Calculated properties

DFT-LDA gives Zn_Ga in Al4As2GaSb3 [R3m, #160] (25% Zn doping) (remark: doubtful) a net spin moment of the cell of 0.496 μB and a largest spin moment on one atom of 0.085 μB.

PBEsol+D3(BJ) predicts that Bi_Se (site 1 of 2) in Cu3PS2Se2 [Pmn21, #31] (site fraction 1/8) (remark: doubtful: the moment doesn't fit the electron count, so bands are partly filled on this k-mesh) has a net spin moment of the cell of 0.776 μB and a largest spin moment on one atom of 0.267 μB.

r²SCAN gives neutral V_P (next to 3 Al and 1 Ga) in Al3Ga2InP6 [P3m1, #156] (calculated in a cell of 48 atoms) (remark: doubtful) a net spin moment of the cell of 1 μB.

GGA-PBEsol predicts that Re substituting for W in WAlO4 [C2/m] (1 in 6) has a net spin moment of the cell of 1 μB and a largest spin moment on one atom of 0.361 μB.

r²SCAN gives Bi substituting for Se (4-fold site) in Sr2SnSe4 [Ama2] (1 in 16) a net spin moment of the cell of 1 μB and a largest spin moment on one atom of 0.348 μB.

r²SCAN predicts that Pt_Ge in D03 Fe3Ge (site fraction 1/8) (remark: doubtful) has a net spin moment of the cell of 60.05 μB.

r²SCAN predicts that Nb substituting for In in Ni3In [P63/mmc] (1 in 6) (remark: doubtful) has a net spin moment of the cell of 1.541 μB.

DFT-LDA predicts that neutral V_Zn (site 2 of 5) in Cd2S6SeZn5 [R3m, #160] (calculated in a cell of 42 atoms) (remark: doubtful: the moment doesn't fit the electron count, so bands are partly filled on this k-mesh) has a net spin moment of the cell of 1.177 μB and a largest spin moment on one atom of 0.280 μB.

r2SCAN+rVV10 predicts that neutral V_In (site 1 of 2) in Cu2In2S6Si [Cc, #9] (calculated in a cell of 44 atoms) (remark: doubtful: the moment doesn't fit the electron count, so bands are partly filled on this k-mesh) has a net spin moment of the cell of 0.641 μB and a largest spin moment on one atom of 0.215 μB.

TASK gives P substituting for V in Y2VO5 [C2/c] (1 in 4) a net spin moment of the cell of 4 μB and a largest spin moment on one atom of 1.513 μB.

vdW-DF-C09 gives neutral V_Nb (site 1 of 2) in GeMgNb2O8 [Cm, #8] (calculated in a cell of 36 atoms) a net spin moment of the cell of 5 μB and a largest spin moment on one atom of 1.149 μB.

r2SCAN+rVV10 gives Fe_Mn in manganese sulfide (MnS) [I-4m2, #119] (site fraction 1/16) a net spin moment of the cell of 1 μB and a largest spin moment on one atom of 4.241 μB.

r²SCAN gives Mg substituting for Ga (next to 1 P and 3 Sb) in InGa3P3Sb [P3m1] (1 in 12) (remark: doubtful: the moment doesn't fit the electron count, so bands are partly filled on this k-mesh) a net spin moment of the cell of 0.556 μB and a largest spin moment on one atom of 0.078 μB.

WC gives Zn_Ga (4-fold site) in AlGa4N3P2 [C2, #5] (site fraction 1/12) a net spin moment of the cell of 0.915 μB and a largest spin moment on one atom of 0.285 μB.

r2SCAN+D4 predicts that Au_Zn in Mg5O6Zn [P4/mmm, #123] (site fraction 1/4) (remark: doubtful) has a net spin moment of the cell of 0.375 μB and a largest spin moment on one atom of 0.198 μB.

DFT-LDA gives neutral V_Mo (next to 6 Se) in Mo3Se7TeW [Pm, #6] (calculated in a cell of 24 atoms) (remark: doubtful) a net spin moment of the cell of 0.035 μB.

vdW-DF-cx predicts that Au substituting for Ge in ilmenite-type ZnGeO3 [R-3] (1 in 8) has a net spin moment of the cell of 0.999 μB and a largest spin moment on one atom of 0.361 μB.

GGA-PBEsol gives C substituting for P in Na3Sr3P2Sb [P31m] (1 in 6) a net spin moment of the cell of 1.001 μB and a largest spin moment on one atom of 0.360 μB.

r²SCAN gives neutral V_Cl (2-fold site) in a sheet of silver tetrachloroaurate (AgAuCl4) (calculated in a cell of 36 atoms) a net spin moment of the cell of 1 μB and a largest spin moment on one atom of 0.363 μB.

r2SCAN+D3(BJ) gives Bi_Ca in monocalcium aluminate (CaAl2O4) [P21/m, #11] (site fraction 1/4) a net spin moment of the cell of 1 μB and a largest spin moment on one atom of 0.187 μB.

r²SCAN gives Co_Zn in ilmenite-type zinc metasilicate (site fraction 1/8) a net spin moment of the cell of 3 μB and a largest spin moment on one atom of 2.603 μB.

GGA-PBEsol gives Sn_V in CuMnO4V [Cmcm, #63] (site fraction 1/4) (remark: not the ground state) a net spin moment of the cell of 19 μB and a largest spin moment on one atom of 3.602 μB.

r2SCAN+rVV10 gives Pt_Ir in B2IrO6Rh [R-3, #148] (site fraction 1/4) a net spin moment of the cell of 1 μB and a largest spin moment on one atom of 0.515 μB.

r2SCAN+D3(BJ)-ATM gives neutral Rb_i in H5PtRb3 [P4/mbm, #127] (calculated in a cell of 36 atoms) (remark: doubtful: the moment doesn't fit the electron count, so bands are partly filled on this k-mesh) a net spin moment of the cell of 0.527 μB and a largest spin moment on one atom of 0.023 μB.

GGA-PBEsol predicts that Sc_Zr in zirconium germanate (ZrGeO4) [C2/c, #15] (site fraction 1/4) (remark: doubtful: it relaxed to a cell whose proportions differ from the given one's by over 8%) has a net spin moment of the cell of 0.998 μB and a largest spin moment on one atom of 0.075 μB.

r²SCAN predicts that Au substituting for Mn in KMnF3 [I4/mcm] (1 in 8) has a net spin moment of the cell of 4 μB and a largest spin moment on one atom of 4.384 μB.

r2SCAN+rVV10 predicts that neutral Co_Pt (next to 4 Co and 8 Pt) in CoMnPt6 [P4/mmm, #123] (calculated in a cell of 32 atoms) (remark: not the ground state; doubtful) has a net spin moment of the cell of 34.42 μB.

r²SCAN predicts that Bi substituting for Se (site 2 of 2) in RbKLi2Se2 [P4mm] (1 in 8) has a net spin moment of the cell of 1 μB and a largest spin moment on one atom of 0.388 μB.

TASK predicts that Ge_Li (site 2 of 2) in hexagonal lithium peroxide [P63/mmc, #194] (site fraction 1/16) has a net spin moment of the cell of 3 μB and a largest spin moment on one atom of 0.341 μB.

PBEsol+SOC gives Sc_Cr in Ba2CrNbO6 [Fm-3m, #225] (site fraction 1/4) (remark: not the ground state) a net spin moment of the cell of 8.998 μB, a largest spin moment on one atom of 2.663 μB and a largest orbital moment on one atom, in size of 0.040 μB.

GGA-PBEsol predicts that W_Zn in orthorhombic zinc germanium nitride [Pna21, #33] (site fraction 1/8) (remark: doubtful: the moment doesn't fit the electron count, so bands are partly filled on this k-mesh) has a net spin moment of the cell of 0.922 μB and a largest spin moment on one atom of 0.400 μB.

HSE gives Bi substituting for Se in USiSe [I4/mmm] (10% Bi) a net spin moment of the cell of 20.71 μB and a largest spin moment on one atom of 1.894 μB.